{"compound": "H interstitial in amorphous In-Ga-O (In:Ga = 1:1)", "method": "HISS", "remark": "a learned potential made the glass; not checked against measurements; some of its traps are shallow in r2SCAN, and may ionise in a larger cell", "standard deviation over samples of the transition level (+1/-1, between each charge's most stable site) [eV]": 0.21}
{"compound": "[TaF2(OH)3(H2O)](aq) + HF(aq) = [TaF3(OH)2(H2O)](aq) + H2O", "method": "DLPNO-CCSD(T)/CBS//B3LYP-D4 plus ωB97M-V/SMD solvation with no outer waters", "remark": "not checked against measurements, and ωB97M-V/SMD's mean absolute error on binding constants is 8.1 log units", "log10 of the equilibrium constant at 25 °C": 5.7}
{"compound": "InGaZnO4 (amorphous, low density, 5.53 g/cm³)", "system": "O atom (bonded to 1 In, 2 Ga and 1 Zn; 3.48 Å from the defect) at an O vacancy holding two H (charge 0; as two H on metals; the missing O was bonded to 2 In and 1 Zn; nearest metals In at 2.0 Å, Zn at 2.1 Å, In at 2.1 Å, Zn at 3.6 Å and Zn at 3.6 Å)", "method": "r2SCAN", "remark": "not checked against measurements; a learned potential made the glass; with the core hole its sign may differ", "initial-state O 1s binding-energy shift (relative to its element's mean in the defect-free film) [eV]": 0.33, "initial-state O 1s binding-energy shift (relative to the same atom without the defect) [eV]": -0.02}
{"compound": "Ru(0001) surface with a 1/4 ML p(2×2) oxygen adlayer in hcp hollow sites", "system": "Si atom (bonded to 3 H and N, and to Ru of the surface) of intact adsorbed SiH3(NiPr2), adsorption density 0.99 nm⁻²", "method": "r²SCAN on r²SCAN+rVV10 geometries", "remark": "at best metastable, as a reacted form is lower", "Bader charge of Si (ground state) [e]": 2.68, "Bader charge of Si (with the core hole, counting its charge) [e]": 1.82, "adsorbate's gain of Bader electrons with the core hole (which overstates the charge transfer)": 0.56}
{"compound": "a-Al2O3 terminated by OH at an areal density of 7.2 nm⁻²", "system": "band of the symmetric Al-O stretch of OH bonded to two Al (mixed with the skeletal bend at Al bonded to five O; one mode per cell), cell covering 1.1 square nanometres", "method": "r²SCAN+rVV10", "remark": "one small patch, and a learned potential made the glass", "mean length of the stretching bonds [Å]": 1.833, "Cartesian force constant between the bond's two atoms (along the bond) [eV/Å²]": 9.9}
{"compound": "gas-phase reaction SeMe2 + H2O → SeMe(OH) + CH4", "method": "r²SCAN-D4//PBE0-D3(BJ)", "remark": "not checked against measurements", "reaction enthalpy at 298 K [kJ/mol]": 43.5}
{"compound": "gas-phase dissociation AsH2(OMe) → AsH(OMe) + H", "method": "ωB97M-V//ωB97X-D3(BJ)", "remark": "not checked against measurements", "bond dissociation energy at 0 K [eV]": 2.94}
{"compound": "gas-phase reaction Ti(vinyl)(OMe)3 → Ti(OMe)3 + vinyl", "method": "PBE0-D3(BJ)", "remark": "not checked against measurements", "bond dissociation enthalpy at 298 K [kJ/mol]": 263.2, "reaction entropy at 298 K and 1 bar [J/(mol K)]": 203}
{"compound": "CH2OH* → CHOH* + H* on the Si-terminated (10-11) surface of hexagonal MoSi2", "method": "rev-vdW-DF2", "C-H distance in the transition state (breaking bond) [Å]": 1.70, "magnitude of the transition state's imaginary frequency (rigid slab) [cm-1]": 822, "net Bader charge on the adsorbate in the transition state [e]": -0.87, "zero-point correction to the forward barrier [eV]": -0.18}
{"compound": "a free-standing (001) film of 4 cation layers cut from polar orthorhombic (Pca21) HfO2", "system": "polar axis c, bare, faces named by its polarization as cut", "method": "r²SCAN+rVV10", "remark": "not checked against measurements; the film left that phase as it relaxed, and what it became depends on the search", "effective coordination number in cation layer 1 (counted from the polarization's positive face)": 4.8, "effective coordination number in cation layer 2 (counted from the polarization's positive face)": 5.8, "effective coordination number in cation layer 3 (counted from the polarization's positive face)": 5.8, "effective coordination number in cation layer 4 (counted from the polarization's positive face)": 4.8}
{"compound": "amorphous In-Ga-Zn oxide (In:Ga:Zn = 1:1:2)", "system": "In atom (bonded to 6 O; 3.69 Å from the defect) at an O vacancy holding two H (charge +2; as one H on metal and a hydroxyl; the missing O was bonded to 1 In, 1 Ga and 2 Zn; nearest metals In at 2.0 Å, Zn at 2.2 Å, Zn at 2.4 Å, Ga at 2.6 Å and Zn at 3.5 Å)", "method": "r2SCAN", "remark": "not checked against measurements; a learned potential made the glass; includes a lasting rearrangement of the glass; without the cell's charged background, about 0.2 eV higher per unit of positive charge; with the core hole its sign may differ", "initial-state In 1s binding-energy shift (relative to its element's mean in the defect-free film) [eV]": 0.10, "initial-state In 1s binding-energy shift (relative to the same atom without the defect) [eV]": -0.03}
{"compound": "amorphous In-Zn oxide (In:Zn = 2:1)", "system": "O atom (bonded to 3 In and 1 Zn at 1.98 to 2.34 Å), defect-free, quenched sample 2", "method": "r²SCAN with semicore states", "remark": "such values missed their lab check; a learned potential made the glass", "quadrupole coupling C_Q of ¹⁷O [MHz]": -1.75}
{"compound": "bare monoclinic ZrO2(-111)", "system": "surface Zr atom (bonded to 6 O, and to N of the adsorbate; 1.2 Å below the adsorbate-free surface's top heavy atom) beside reacted trisilylamine (split into SiH3 (on O) and H6NSi2 (on Zr)), coverage 0.75 per nm²", "method": "HSE06 ΔSCF on r²SCAN+rVV10 geometries", "remark": "its lab check passed, but had no case like this; other products may be lower; less sure for a transition metal in a compound", "core-level Zr 3d5/2 binding-energy shift (relative to the substrate's own line) [eV]": -0.29}
{"compound": "reaction [PtCl(OH)5]²⁻ + Cl⁻ + H⁺ ⇌ [PtCl2(OH)4]²⁻ + H2O in aqueous solution", "method": "ωB97M-V/C-PCM//B3LYP-D4 with no outer waters and a literature proton hydration energy", "remark": "not checked against measurements, and ωB97M-V/SMD's mean absolute error on binding constants is 8.1 log units", "log10 of the equilibrium constant at 25 °C": 12.4}
{"compound": "Cu(C2H4) adsorbed on the Al-terminated θ-CuAl2(001) surface", "method": "rev-vdW-DF2", "remark": "some starts fell apart, so it may be short-lived", "net Bader charge on the adsorbate [e]": -0.67, "work function change on adsorption (one adsorbate per 1.46 nm²) [eV]": -0.21, "highest harmonic wavenumber of the adsorbate [cm-1]": 3139}
{"compound": "gas-phase dissociative ionization e⁻ + AlMe2(OSiMe3) → AlMe2⁺ + OSiMe3 + 2 e⁻", "method": "PBE0-D3(BJ)//ωB97X-D3(BJ)", "remark": "not checked against measurements", "thermochemical threshold energy at 0 K [eV]": 11.80}